Simulation summary

We ran r²SCAN+rVV10 on the etch reaction GaF3(s) + 3 HCOOH(g) → Ga(HCOO)3(g) + 3 HF(g) of bulk GaF3 (space group R-3c) and found that its overall reaction energy per atom removed is 2.20 eV.

We ran r²SCAN + Boltzmann transport with a constant mean free path on Sc4Ru7Ge6 (space group Im-3m) (r2SCAN structure) (remark: not checked against measurements) and found that its three-axis average of the transverse orbital MR at a field-mean free path product of 100 T nm is 4.3 %, its three-axis average of the transverse orbital MR at a field-mean free path product of 1000 T nm is 88 %, its orbital Δρ/ρ (B ∥ I, three-axis average, Bℓ = 100 T nm) is 2.4 % and its orbital Δρ/ρ (B ∥ I, three-axis average, Bℓ = 1000 T nm) is 25 %.

When free-standing 2H-MoS2 monolayer with Cr at the S site is calculated with r²SCAN+rVV10, the stable defect charge q (E_F = midgap) is 0.00 e.

We ran ωB97M-V//r²SCAN+rVV10 on HCl on a Si(100)-(2×1) slab whose dimer atoms each carry one H (non-dissociative adsorption, θ = 0.85 nm⁻²) (remark: not checked against measurements) and found that its adsorption energy (negative if bound) is -0.19 eV.

When a Zn atom (bonded to 4 O; 3.67 Å from the defect) at an O vacancy holding one H (charge +1; as H on metal; the missing O was bonded to 2 In, 1 Ga and 1 Zn; nearest metals In at 2.0 Å, Zn at 2.2 Å, In at 2.8 Å, Ga at 3.3 Å and Ga at 3.5 Å) in InGaZnO4 (amorphous, quench rate = 270 K/ps) is calculated with LAK on r²SCAN geometries (remark: such values missed their lab check; a learned potential made the glass; includes a lasting rearrangement of the glass), the zinc-67 quadrupolar coupling C_Q is 18.2 MHz.

We ran rev-vdW-DF2//r²SCAN+rVV10 on the etch step (*O)3Hf(OH) + HCl(g) → (*O)3HfCl + H2O(g) (HCl replacing OH; Hf in place of the reacting Si atom) on single-silanol-terminated (101) surface of α-cristobalite SiO2 with a hydroxyl density of 4.9 nm⁻² (supercell cross-section 1.63 nm²) (remark: not checked against measurements) and found that its reaction energy from separated reactants to separated products is -0.33 eV, its relative energy of the adsorbed product state (separated reactants = 0) is -0.93 eV and its desorption energy of the gas-phase product is 0.60 eV.

When 1/6[-1-12](111) slip in lead telluride (space group Fm-3m, no. 225) is calculated with PBEsol on r²SCAN geometries (remark: not checked against measurements; the crystal is soft or unstable, so it depends on the cell's height), the unstable stacking energy, atoms relaxed only perpendicular to the fault plane is 322 mJ/m² and the generalized stacking fault energy (GSFE) at the end of the slip path, relaxed only normal to the fault plane is 296 mJ/m².

When ring-C6 adsorbed on Rh(211) (ring-C6: a ring of bare carbon atoms) is calculated with r²SCAN+rVV10//rev-vdW-DF2 (remark: the same calculation in rev-vdW-DF2 missed its lab check; the slab's lower magnetic state isn't used), the formation energy relative to CH4(g) and H2(g) is 11.15 eV.